DFT (PBEsol) predicts that Zr4GaSiC2 (space group P-6m2) (+2.4% biaxial strain in the (10-10) plane) has a density of states within about 0.2 eV of the Fermi level of 0.360 states/eV per atom, an energy relative to the unstrained cell of 16.46 meV/atom and a mean in-plane stress, positive in tension of 6.635 GPa. PBEsol+SOC gives Zr2N (space group I41/amd, No. 141) a density of states within about 0.2 eV of the Fermi level of 0.409 states/eV per atom. BEEF-vdW predicts that Ba2AgTl4Al3 (space group P-4m2) has a density of states within about 0.2 eV of the Fermi level of 0.444 states/eV per atom. HSE06+D3(BJ) gives C3H6N10Te3 (space group P1, No. 1) (under an applied pressure of 2 GPa) (remark: doubtful) a computed smallest direct gap of 0.411 eV. MACE-MPA-0 (machine-learned potential) gives Ba2Ir2Al7Tl (space group P2/m) a bulk modulus of 61 GPa. DFT-LDA predicts that Sn3As4 (space group P-43m, No. 215) (under an applied pressure of 1 GPa) has a hole mass (harmonic mean over directions) of 0.338 m_e. LAK predicts that TaRuPt4 (space group F-43m, No. 216) (remark: doubtful: it includes the strain energy of another functional's geometry) has an energy of formation of -0.10 eV per atom. PET-MAD-S 1.6 (machine-learned potential) predicts that MgScPt2Ga2 (space group P-3m1, No. 164) has a lowest optical phonon at the zone centre (negative if imaginary) of 28.27 cm⁻¹.